Relaxed structures from a DFT study of C on Si's site near the interface of Al2O3 on 4H-SiC(0001)

They can include metastable forms and reference structures, such as a clean host or a free molecule. Learned potentials proposed many of the starting structures, and made any amorphous part.

A periodic cell (Al50C76H4O81Si74, charge +2), relaxed in r2SCAN:
285
Lattice="11.0974 0 0 -0.4268 11.0892 0 0.2194 0.2714 24.2736" pbc="T T T"
C 8.169 0.784 0.12
C 10.315 3.064 0.218
C 7.302 3.736 0.212
C 4.269 4.433 0.176
C 6.473 6.648 0.22
C 0.423 8.189 0.21
C 5.574 9.62 0.185
C 0.046 0.078 0.276
C 5.168 1.515 0.322
C 3.413 7.515 0.277
C 8.665 8.898 0.266
C 2.573 10.475 0.281
C 2.206 2.332 0.375
C 1.273 5.22 0.368
C 9.441 5.963 0.434
Si 6.48 0.255 0.806
Si 8.596 2.506 0.789
Si 4.735 6.176 0.76
Si 6.873 8.382 0.805
Si 0.455 1.833 0.887
Si 5.604 3.267 0.853
Si 7.711 5.433 0.913
Si 1.697 6.998 0.881
Si 3.925 9.194 0.922
Si 0.871 9.87 0.888
Si 8.985 10.665 0.862
Si 3.491 1.064 0.99
Si 2.641 4.05 1.014
Si 9.904 7.677 0.993
Si 10.688 4.718 1.054
C 6.458 0.294 2.726
C 8.587 2.515 2.722
C 4.723 6.219 2.682
C 6.885 8.423 2.734
C 3.466 1.047 2.831
C 0.482 1.796 2.78
C 5.589 3.277 2.767
C 7.704 5.463 2.806
C 1.752 6.95 2.793
C 9.874 7.693 2.846
C 3.888 9.184 2.798
C 0.905 9.915 2.774
C 9.01 10.658 2.758
C 2.611 4.029 2.864
C 10.701 4.73 2.884
Si 1.749 0.549 3.422
Si 9.857 1.296 3.395
Si 6.881 2.028 3.369
Si 3.907 2.777 3.445
Si 8.976 4.226 3.436
Si 5.979 5.015 3.422
Si 8.153 7.191 3.417
Si 5.17 7.894 3.398
Si 2.181 8.679 3.422
Si 10.289 9.427 3.422
Si 7.3 10.149 3.381
Si 4.343 10.894 3.421
Si 0.903 3.508 3.466
Si 3.081 5.759 3.454
Si 0.058 6.461 3.465
C 1.75 0.55 5.307
C 9.856 1.301 5.293
C 6.859 2.057 5.274
C 3.891 2.759 5.321
C 0.918 3.53 5.337
C 8.965 4.253 5.318
C 0.085 6.458 5.335
C 8.163 7.207 5.303
C 5.123 7.747 5.344
C 2.178 8.682 5.306
C 10.29 9.434 5.305
C 7.275 10.141 5.277
C 4.326 10.867 5.301
C 5.868 5.13 5.353
C 3.232 5.789 5.376
Si 6.443 0.311 5.917
Si 3.462 1.026 5.932
Si 0.475 1.79 5.942
Si 8.561 2.527 5.932
Si 5.577 3.31 5.93
Si 7.674 5.509 5.934
C 4.736 6.225 5.934
Si 9.874 7.705 5.933
Si 6.848 8.399 5.929
Si 3.893 9.126 5.934
Si 0.897 9.916 5.938
Si 8.993 10.656 5.921
Si 2.649 4.03 5.952
Si 10.7 4.745 5.95
Si 1.805 6.958 5.957
C 4.746 6.223 7.603
C 6.444 0.3 7.795
C 3.463 1.039 7.807
C 0.478 1.778 7.82
C 8.568 2.52 7.815
C 5.608 3.27 7.803
C 2.611 4 7.822
C 10.71 4.735 7.826
C 7.732 5.488 7.803
C 1.757 6.948 7.826
C 9.866 7.706 7.803
C 6.871 8.439 7.801
C 3.887 9.174 7.813
C 0.906 9.904 7.815
C 9.003 10.66 7.801
Si 8.134 0.794 8.447
Si 5.169 1.544 8.43
Si 10.276 3.005 8.447
Si 4.325 4.516 8.397
Si 9.431 5.993 8.45
Si 6.433 6.711 8.405
Si 3.473 7.44 8.41
Si 8.574 8.936 8.442
Si 10.717 11.137 8.443
Si 2.189 2.276 8.454
Si 7.305 3.782 8.46
Si 1.322 5.225 8.463
Si 0.471 8.181 8.458
Si 5.591 9.668 8.456
Si 2.604 10.413 8.459
C 8.117 0.785 10.335
C 5.174 1.555 10.294
C 10.269 2.986 10.323
C 4.328 4.505 10.3
C 9.448 6.006 10.313
C 6.443 6.706 10.297
C 3.464 7.432 10.314
C 0.481 8.163 10.343
C 8.57 8.94 10.313
C 5.582 9.66 10.349
C 10.727 11.119 10.321
C 2.201 2.28 10.355
C 7.318 3.801 10.366
C 1.321 5.204 10.36
C 2.609 10.421 10.354
Si 0.48 1.762 10.916
Si 8.553 2.505 10.912
Si 5.619 3.272 10.922
Si 2.629 4.006 10.943
Si 4.763 6.218 10.941
Si 8.998 10.656 10.921
Si 6.407 0.293 10.985
Si 3.491 1.061 10.969
Si 10.684 4.726 10.952
Si 7.773 5.547 11.028
Si 1.757 6.915 10.96
Si 9.857 7.719 10.972
Si 6.869 8.42 10.984
Si 3.882 9.155 10.951
Si 0.909 9.878 10.963
H 0.516 1.716 12.388
H 4.739 6.196 12.43
O 10.559 4.682 12.531
O 9.07 10.74 12.548
O 6.177 0.335 12.607
O 3.634 1.144 12.639
O 8.429 2.451 12.565
O 5.599 3.2 12.588
O 2.785 4.021 12.617
O 7.961 5.737 12.648
O 1.846 6.874 12.617
O 9.74 7.9 12.617
O 6.893 8.29 12.579
O 3.763 9.241 12.598
O 0.89 9.677 12.6
Al 4.252 10.809 13.478
Al 4.007 2.899 13.572
Al 8.093 7.439 13.559
Al 9.368 4.096 13.686
Al 2 8.477 13.687
Al 10.17 9.43 13.708
Al 9.572 1.041 13.769
Al 6.902 2.374 13.765
Al 2.56 5.425 13.936
O 10.341 2.617 14.132
O 10.502 11.121 14.404
O 7.964 1.034 14.606
O 5.154 1.96 14.636
O 7.742 3.781 14.587
O 8.682 8.923 14.611
O 2.717 10.139 14.59
O 3.936 4.398 14.726
O 2.873 7.088 14.725
O 0.463 8.733 14.774
O 2.06 1.709 14.863
Al 1.116 11.084 14.871
O 1.265 4.564 14.952
Al 0.718 2.816 15.061
O 9.763 5.234 15.056
O 5.156 10.46 15.128
O 7.617 6.828 15.236
Al 7.934 5.145 15.733
Al 6.69 11.179 15.778
Al 0.14 5.504 15.978
Al 3.83 9.618 16.065
Al 4.747 1.387 16.246
Al 8.146 8.387 16.22
Al 4.449 4.406 16.413
Al 2.848 7.168 16.487
O 10.966 2.389 16.631
O 0.986 6.89 16.644
Al 0.38 8.617 16.601
O 0.6 10.689 16.608
O 6.241 4.391 16.75
O 4.539 8.01 16.814
O 2.316 8.889 16.847
O 6.405 1.38 16.895
O 7.367 10.015 16.902
O 3.476 11.128 17.021
O 4.059 2.785 17.131
O 9.707 8.465 17.143
O 8.881 5.059 17.321
O 3.263 5.541 17.263
Al 0.241 0.945 17.562
O 0.345 4.703 17.63
Al 6.859 2.951 17.68
Al 10.038 3.57 17.746
O 7.3 7.446 17.716
Al 1.928 10.45 17.853
O 8.535 2.613 18.078
Al 5.635 7.781 18.192
O 1.849 1.108 18.385
Al 1.878 5.178 18.398
Al 8.648 6.474 18.359
Al 3.285 2.128 18.573
O 0.579 9.077 18.619
O 9.672 11.218 18.554
Al 7.118 10.315 18.683
O 5.544 9.478 18.895
Al 9.895 9.076 18.957
O 10.632 2.62 19.238
O 2.385 3.568 19.201
O 6.171 3.455 19.349
Al 9.156 1.462 19.396
O 9.823 7.245 19.422
O 2.699 9.994 19.35
O 4.6 1.191 19.479
O 5.364 6.455 19.503
O 7.368 0.813 19.566
O 8.19 9.309 19.612
O 1.692 6.44 19.675
Al 4.309 10.475 19.666
O 8.139 5.508 19.772
Al 1.779 8.421 19.824
Al 6.479 5.11 19.931
Al 1.021 2.835 20.102
Al 5.94 2.037 20.436
O 3.369 8.12 20.621
Al 9.433 6.287 20.917
Al 4.43 6.88 21.027
O 10.204 9.683 20.983
O 1.523 1.365 21.051
O 9.626 1.153 21.206
O 0.692 4.174 21.193
Al 1.512 5.812 21.411
Al 8.506 9.182 21.401
O 4.502 10.332 21.44
Al 11.165 0.255 21.477
O 1.364 9.103 21.522
O 4.432 2.557 21.611
O 3.424 5.474 21.605
O 11.026 6.835 21.741
O 8.282 7.395 21.717
O 7.208 2.336 21.796
O 6.439 5.141 21.78
O 5.712 7.873 21.861
O 9.249 4.689 22.023
Al 3.025 9.329 22.027
O 7.263 10.354 21.976
Al 3.001 1.446 22.115
Al 8.259 0.938 22.367
Al 7.655 3.955 22.51
Al -0.019 8.526 22.504
Al 5.744 9.595 22.482
Al 3.95 4.067 22.604
Al 6.878 6.781 22.558
Al 10.843 4.196 22.721
O 0.379 0.345 23.148
O 3.508 8.066 23.147
O 9.349 9.139 23.138
O 2.752 10.963 23.052
O 2.61 2.816 23.188
O 1.23 5.253 23.23
H 5.362 1.789 23.501
H 9.7 6.279 23.619

A periodic cell (Al50C76H4O81Si74, charge -1, net moment 1 μB), relaxed in r2SCAN:
285
Lattice="11.0974 0 0 -0.4268 11.0892 0 0.2194 0.2714 24.2736" pbc="T T T"
C 8.16 0.784 0.126
C 10.307 3.064 0.222
C 7.295 3.737 0.225
C 4.262 4.423 0.177
C 6.464 6.643 0.234
C 0.418 8.193 0.201
C 5.567 9.616 0.192
C 0.04 0.072 0.295
C 5.159 1.512 0.333
C 3.412 7.496 0.281
C 8.655 8.898 0.268
C 2.574 10.458 0.303
C 2.193 2.318 0.374
C 1.273 5.221 0.377
C 9.435 5.964 0.437
Si 6.467 0.255 0.817
Si 8.588 2.509 0.801
Si 4.716 6.173 0.783
Si 6.867 8.384 0.815
Si 0.44 1.823 0.888
Si 5.589 3.27 0.869
Si 7.704 5.439 0.929
Si 1.684 7.002 0.873
Si 3.912 9.181 0.927
Si 0.856 9.879 0.892
Si 8.981 10.666 0.862
Si 3.474 1.058 0.993
Si 2.617 4.035 1.006
Si 9.896 7.686 0.994
Si 10.687 4.728 1.06
C 6.453 0.289 2.733
C 8.582 2.512 2.729
C 4.694 6.202 2.707
C 6.875 8.418 2.74
C 3.462 1.038 2.834
C 0.471 1.785 2.778
C 5.587 3.279 2.781
C 2.598 3.995 2.834
C 7.699 5.463 2.817
C 1.727 6.959 2.76
C 9.864 7.695 2.842
C 3.888 9.17 2.807
C 0.901 9.909 2.779
C 9.002 10.651 2.757
C 10.698 4.728 2.886
Si 1.741 0.542 3.421
Si 9.849 1.288 3.398
Si 6.872 2.03 3.375
Si 3.893 2.78 3.444
Si 8.975 4.229 3.443
Si 5.964 5.03 3.447
Si 8.148 7.197 3.424
Si 5.16 7.875 3.419
Si 2.172 8.665 3.42
Si 10.285 9.427 3.422
Si 7.294 10.146 3.388
Si 4.332 10.884 3.422
Si 0.895 3.497 3.469
Si 3 5.732 3.461
Si 0.049 6.467 3.471
C 1.75 0.539 5.308
C 9.844 1.285 5.297
C 6.853 2.064 5.28
C 3.885 2.762 5.319
C 0.874 3.47 5.337
C 8.983 4.243 5.324
C 2.886 5.682 5.25
C 0.017 6.473 5.341
C 8.16 7.219 5.31
C 2.175 8.662 5.307
C 10.29 9.434 5.309
C 7.289 10.156 5.286
C 4.328 10.852 5.304
C 5.939 5.154 5.391
C 5.188 7.762 5.379
Si 6.444 0.31 5.914
Si 3.468 1.026 5.921
Si 0.461 1.765 5.935
Si 8.564 2.523 5.927
Si 5.572 3.332 5.926
Si 2.596 4.033 5.906
Si 10.709 4.735 5.938
Si 7.719 5.508 5.942
Si 1.766 6.912 5.916
Si 9.859 7.707 5.934
Si 6.875 8.421 5.94
Si 3.9 9.093 5.93
Si 0.91 9.9 5.929
Si 8.999 10.652 5.92
C 5.157 6.34 6.08
C 4.834 6.247 7.63
C 6.451 0.302 7.8
C 3.473 1.04 7.805
C 0.486 1.773 7.821
C 8.579 2.52 7.818
C 5.621 3.274 7.804
C 2.623 4.002 7.804
C 10.727 4.734 7.825
C 7.764 5.492 7.819
C 1.769 6.946 7.813
C 9.877 7.712 7.815
C 6.896 8.451 7.823
C 3.9 9.174 7.816
C 0.917 9.904 7.816
C 9.015 10.662 7.809
Si 8.148 0.792 8.437
Si 5.182 1.547 8.416
Si 2.205 2.282 8.43
Si 10.294 3.004 8.434
Si 7.325 3.786 8.448
Si 4.344 4.53 8.36
Si 1.347 5.224 8.439
Si 9.461 5.989 8.448
Si 6.487 6.718 8.437
Si 3.499 7.427 8.376
Si 0.495 8.173 8.443
Si 8.595 8.938 8.447
Si 2.62 10.409 8.443
Si 10.734 11.133 8.434
Si 5.608 9.664 8.454
C 8.129 0.785 10.337
C 5.187 1.559 10.292
C 2.214 2.285 10.348
C 10.283 2.99 10.322
C 4.347 4.513 10.284
C 9.476 6.005 10.323
C 6.485 6.708 10.338
C 3.486 7.432 10.304
C 0.502 8.167 10.345
C 8.59 8.942 10.327
C 10.739 11.121 10.322
C 7.337 3.802 10.367
C 1.341 5.207 10.351
C 5.598 9.66 10.366
C 2.623 10.425 10.353
Si 3.5 1.07 10.95
Si 0.491 1.768 10.9
Si 8.565 2.507 10.893
Si 5.631 3.282 10.895
Si 2.647 4.015 10.915
Si 10.71 4.732 10.942
Si 4.782 6.224 10.925
Si 1.778 6.919 10.937
Si 3.89 9.157 10.934
Si 0.92 9.887 10.947
Si 9.009 10.661 10.909
Si 6.413 0.301 10.975
Si 7.803 5.544 11.03
Si 9.877 7.726 10.963
Si 6.887 8.425 10.996
H 0.523 1.721 12.377
H 4.734 6.19 12.419
O 10.609 4.675 12.53
O 9.078 10.743 12.547
O 6.186 0.352 12.611
O 3.643 1.159 12.634
O 8.44 2.449 12.56
O 5.618 3.211 12.576
O 2.804 4.031 12.605
O 1.863 6.879 12.61
O 9.761 7.902 12.623
O 6.921 8.284 12.599
O 3.755 9.243 12.596
O 0.896 9.699 12.598
O 8.027 5.695 12.671
Al 4.036 2.924 13.537
Al 4.25 10.822 13.458
Al 9.357 4.133 13.644
Al 8.127 7.431 13.556
Al 9.566 1.065 13.745
Al 6.909 2.374 13.742
Al 2.023 8.496 13.655
Al 10.165 9.451 13.685
Al 2.561 5.437 13.903
O 10.324 2.641 14.133
O 10.477 11.138 14.414
O 7.964 1.04 14.605
O 5.152 1.98 14.633
O 7.74 3.781 14.588
O 8.702 8.917 14.619
O 2.726 10.146 14.59
O 3.94 4.411 14.718
O 2.877 7.096 14.721
O 0.479 8.785 14.771
O 2.031 1.68 14.884
O 1.274 4.562 14.946
Al 1.094 11.051 14.86
Al 0.709 2.811 15.046
O 9.766 5.248 15.045
O 5.155 10.473 15.127
O 7.622 6.829 15.237
Al 7.946 5.145 15.722
Al 6.686 11.192 15.776
Al 0.145 5.502 15.965
Al 3.826 9.625 16.058
Al 4.736 1.394 16.233
Al 8.145 8.392 16.22
Al 4.439 4.407 16.407
Al 2.838 7.173 16.479
O 10.957 2.4 16.629
O 0.972 6.904 16.618
Al 0.369 8.631 16.598
O 0.585 10.68 16.614
O 6.227 4.392 16.758
O 4.533 8.01 16.819
O 2.314 8.894 16.846
O 6.393 1.391 16.891
O 7.361 10.021 16.897
O 3.47 11.134 17.013
O 4.045 2.788 17.129
O 9.7 8.47 17.151
O 8.883 5.069 17.313
O 3.249 5.545 17.262
Al 0.231 0.95 17.553
O 0.346 4.714 17.626
Al 6.843 2.956 17.693
Al 10.036 3.578 17.746
O 7.285 7.449 17.716
Al 1.923 10.453 17.849
O 8.525 2.633 18.083
Al 5.621 7.781 18.209
O 1.843 1.109 18.368
Al 1.876 5.177 18.413
Al 8.633 6.475 18.361
O 9.654 11.234 18.537
Al 3.278 2.123 18.575
O 0.578 9.069 18.618
Al 7.117 10.316 18.683
O 5.538 9.485 18.887
Al 9.896 9.072 18.983
O 10.628 2.627 19.231
O 2.374 3.563 19.202
O 2.691 10.007 19.346
Al 9.145 1.468 19.398
O 6.152 3.463 19.359
O 9.815 7.235 19.418
O 7.366 0.816 19.547
O 4.598 1.19 19.471
O 5.351 6.464 19.522
O 8.18 9.3 19.61
O 1.688 6.441 19.681
Al 4.304 10.471 19.68
O 8.126 5.504 19.763
Al 1.778 8.426 19.834
Al 6.465 5.119 19.953
Al 1.008 2.84 20.114
Al 5.91 2.052 20.46
O 3.379 8.136 20.604
Al 9.426 6.284 20.927
O 10.195 9.7 20.943
O 1.512 1.363 21.036
Al 4.418 6.898 21.079
O 9.61 1.163 21.198
O 0.668 4.182 21.185
Al 1.497 5.813 21.433
Al 8.505 9.185 21.413
O 4.508 10.33 21.441
Al 11.147 0.26 21.489
O 1.359 9.092 21.518
O 4.417 2.552 21.605
O 3.415 5.468 21.601
O 11.015 6.848 21.73
O 8.271 7.392 21.707
O 7.2 2.342 21.792
O 6.44 5.149 21.787
O 5.728 7.885 21.859
O 9.242 4.689 22.017
O 7.259 10.365 21.965
Al 2.977 1.433 22.132
Al 3.017 9.333 22.053
Al 8.255 0.945 22.389
Al 7.648 3.959 22.535
Al -0.014 8.524 22.537
Al 5.747 9.602 22.503
Al 3.927 4.061 22.627
Al 6.879 6.788 22.585
Al 10.836 4.199 22.741
O 2.751 10.954 23.041
O 0.376 0.338 23.14
O 3.517 8.033 23.121
O 9.347 9.142 23.117
O 2.588 2.812 23.168
O 1.217 5.254 23.216
H 5.359 1.79 23.512
H 9.691 6.279 23.622

A periodic cell (Al50C76H4O81Si74, charge +1, net moment 1 μB), relaxed in HSE06:
285
Lattice="11.0974 0 0 -0.4268 11.0892 0 0.2194 0.2714 24.2736" pbc="T T T"
C 8.17 0.803 0.127
C 10.316 3.088 0.235
C 7.3 3.752 0.233
C 4.272 4.448 0.196
C 6.477 6.662 0.232
C 0.434 8.202 0.228
C 5.58 9.635 0.181
C 0.053 0.096 0.291
C 5.166 1.532 0.336
C 3.421 7.524 0.284
C 8.679 8.917 0.251
C 2.58 10.488 0.266
C 2.209 2.347 0.385
C 1.279 5.239 0.386
C 9.437 5.978 0.461
Si 6.478 0.274 0.804
Si 8.597 2.526 0.798
Si 4.731 6.203 0.762
Si 6.896 8.411 0.78
Si 0.452 1.846 0.888
Si 5.596 3.284 0.866
Si 7.704 5.451 0.932
Si 1.704 7.012 0.888
Si 3.91 9.223 0.891
Si 0.869 9.901 0.885
Si 8.997 10.688 0.854
Si 3.48 1.078 0.988
Si 2.628 4.067 1.02
Si 9.907 7.701 0.999
Si 10.692 4.742 1.068
C 6.463 0.312 2.728
C 8.59 2.531 2.733
C 4.735 6.256 2.705
C 6.919 8.456 2.696
C 3.462 1.065 2.833
C 0.489 1.814 2.786
C 5.587 3.293 2.785
C 7.693 5.476 2.839
C 1.767 6.958 2.818
C 3.879 9.225 2.762
C 0.912 9.927 2.78
C 9.025 10.679 2.755
C 2.618 4.044 2.88
C 10.703 4.746 2.902
C 9.882 7.706 2.857
Si 5.192 7.986 3.315
Si 1.748 0.56 3.418
Si 9.865 1.314 3.393
Si 6.883 2.044 3.365
Si 3.899 2.787 3.441
Si 8.976 4.242 3.443
Si 5.956 5.032 3.427
Si 8.155 7.214 3.41
Si 2.188 8.697 3.412
Si 10.296 9.446 3.417
Si 7.318 10.179 3.367
Si 4.338 10.921 3.406
Si 0.903 3.522 3.465
Si 3.099 5.767 3.453
Si 0.066 6.478 3.47
C 5.233 8.153 5.178
C 1.75 0.552 5.308
C 9.868 1.319 5.295
C 6.87 2.063 5.275
C 3.885 2.765 5.327
C 0.908 3.53 5.342
C 8.956 4.265 5.327
C 0.102 6.461 5.343
C 8.161 7.214 5.301
C 2.194 8.682 5.305
C 10.296 9.439 5.305
C 7.32 10.194 5.269
C 4.321 10.924 5.294
C 5.815 5.128 5.4
C 3.27 5.76 5.417
Si 6.453 0.317 5.91
Si 3.453 1.036 5.931
Si 0.478 1.786 5.942
Si 8.572 2.532 5.933
Si 5.574 3.248 5.946
Si 7.674 5.517 5.95
Si 9.885 7.706 5.928
Si 6.907 8.466 5.911
Si 3.886 9.197 5.918
Si 0.904 9.911 5.932
Si 9.02 10.676 5.918
Si 2.62 3.977 5.968
Si 10.699 4.751 5.953
Si 1.816 6.961 5.971
C 4.64 5.823 6.082
C 4.731 6.163 7.569
C 6.445 0.291 7.79
C 3.461 1.032 7.809
C 0.476 1.77 7.822
C 8.568 2.513 7.816
C 5.609 3.253 7.811
C 2.605 3.985 7.832
C 10.709 4.729 7.828
C 7.737 5.476 7.806
C 1.747 6.938 7.83
C 9.864 7.701 7.799
C 6.865 8.43 7.783
C 3.891 9.161 7.798
C 0.906 9.897 7.812
C 9.003 10.655 7.799
Si 8.138 0.783 8.441
Si 5.173 1.518 8.431
Si 10.278 2.994 8.442
Si 4.314 4.446 8.43
Si 9.439 5.985 8.446
Si 6.449 6.69 8.379
Si 3.458 7.424 8.386
Si 8.576 8.925 8.431
Si 5.595 9.655 8.442
Si 10.719 11.124 8.437
Si 2.183 2.253 8.461
Si 7.315 3.767 8.461
Si 1.316 5.213 8.468
Si 0.467 8.175 8.453
Si 2.605 10.399 8.452
C 8.113 0.776 10.331
C 5.173 1.544 10.293
C 10.266 2.978 10.317
C 4.327 4.49 10.308
C 9.448 5.998 10.308
C 6.437 6.698 10.267
C 3.464 7.421 10.289
C 0.479 8.154 10.338
C 8.567 8.931 10.301
C 5.58 9.65 10.334
C 2.607 10.413 10.348
C 10.725 11.107 10.314
C 2.197 2.269 10.361
C 7.32 3.793 10.363
C 1.317 5.194 10.363
Si 0.469 1.752 10.904
Si 8.55 2.497 10.903
Si 5.624 3.258 10.913
Si 2.62 3.997 10.943
Si 10.671 4.719 10.943
Si 4.761 6.219 10.916
Si 1.755 6.912 10.945
Si 3.878 9.15 10.927
Si 8.992 10.648 10.903
Si 6.399 0.281 10.972
Si 3.489 1.053 10.963
Si 7.766 5.549 11.008
Si 9.849 7.718 10.957
Si 6.861 8.414 10.958
Si 0.904 9.871 10.95
H 0.495 1.705 12.376
H 4.745 6.203 12.403
O 10.544 4.66 12.522
O 9.069 10.728 12.532
O 6.166 0.311 12.593
O 3.64 1.143 12.634
O 8.434 2.436 12.56
O 5.612 3.189 12.579
O 2.798 4.015 12.615
O 7.938 5.751 12.624
O 1.856 6.874 12.601
O 9.735 7.897 12.604
O 6.887 8.281 12.553
O 3.755 9.228 12.577
O 0.888 9.67 12.588
Al 8.082 7.431 13.535
Al 4.246 10.791 13.46
Al 4.033 2.899 13.555
Al 9.383 4.059 13.687
Al 2.007 8.472 13.665
Al 10.157 9.42 13.688
Al 9.563 1.021 13.753
Al 6.91 2.371 13.762
Al 2.562 5.404 13.938
O 10.343 2.586 14.133
O 10.476 11.098 14.402
O 7.955 1.025 14.596
O 5.162 1.968 14.636
O 7.752 3.778 14.575
O 8.676 8.907 14.598
O 2.722 10.114 14.577
O 3.938 4.384 14.724
O 2.868 7.067 14.716
O 0.473 8.762 14.766
O 2.029 1.65 14.876
O 1.271 4.531 14.949
Al 1.09 11.025 14.867
Al 0.716 2.779 15.066
O 9.78 5.191 15.062
O 5.144 10.468 15.126
O 7.64 6.813 15.226
Al 7.966 5.137 15.724
Al 6.68 11.179 15.775
Al 0.154 5.474 15.98
Al 3.82 9.612 16.059
Al 4.743 1.376 16.239
Al 8.152 8.38 16.212
Al 4.446 4.385 16.414
Al 2.841 7.158 16.477
O 10.964 2.386 16.641
O 0.977 6.884 16.615
Al 0.377 8.612 16.598
O 0.585 10.667 16.615
O 6.233 4.366 16.751
O 4.528 8.006 16.816
O 2.308 8.878 16.836
O 6.4 1.376 16.892
O 7.365 10.013 16.891
O 3.469 11.118 17.012
O 4.048 2.768 17.133
O 9.707 8.458 17.144
O 8.888 5.07 17.323
O 3.255 5.53 17.258
Al 0.239 0.936 17.562
O 0.354 4.7 17.635
Al 6.852 2.942 17.695
O 7.293 7.448 17.705
Al 10.041 3.57 17.755
Al 1.923 10.435 17.851
O 8.534 2.624 18.083
Al 5.631 7.786 18.195
O 1.847 1.088 18.378
Al 1.884 5.168 18.413
Al 8.643 6.484 18.362
O 9.66 11.228 18.543
Al 3.273 2.11 18.577
O 0.584 9.064 18.622
Al 7.127 10.317 18.678
O 5.549 9.484 18.886
Al 9.9 9.076 18.971
O 10.628 2.629 19.246
O 2.374 3.553 19.205
O 2.707 9.983 19.34
Al 9.153 1.463 19.399
O 6.168 3.465 19.362
O 9.819 7.248 19.425
O 4.598 1.191 19.486
O 5.364 6.465 19.514
O 7.373 0.816 19.552
O 8.195 9.312 19.613
O 1.699 6.431 19.685
Al 4.311 10.471 19.671
O 8.135 5.523 19.774
Al 1.781 8.422 19.84
Al 6.479 5.121 19.947
Al 1.007 2.848 20.124
Al 5.918 2.057 20.457
O 3.37 8.123 20.627
Al 9.429 6.302 20.928
O 10.212 9.706 20.966
O 1.517 1.381 21.055
Al 4.431 6.891 21.054
O 9.618 1.161 21.206
O 0.685 4.186 21.212
Al 1.511 5.818 21.432
Al 8.523 9.198 21.409
O 4.51 10.324 21.438
Al 11.156 0.269 21.501
O 1.369 9.1 21.529
O 4.421 2.565 21.62
O 3.426 5.478 21.618
O 11.026 6.846 21.742
O 8.284 7.412 21.723
O 7.203 2.348 21.8
O 6.446 5.153 21.789
O 5.722 7.877 21.867
O 9.245 4.708 22.034
Al 3.028 9.335 22.044
O 7.272 10.363 21.977
Al 2.982 1.459 22.136
Al 8.258 0.95 22.378
Al 7.655 3.966 22.53
Al -0.004 8.528 22.533
Al 5.752 9.601 22.486
Al 3.945 4.075 22.63
Al 6.888 6.791 22.573
Al 10.841 4.233 22.749
O 2.761 10.977 23.045
O 9.373 9.153 23.134
O 0.392 0.366 23.154
O 2.616 2.829 23.206
O 1.226 5.278 23.247
O 3.52 8.07 23.152
H 5.361 1.815 23.516
H 9.683 6.286 23.644
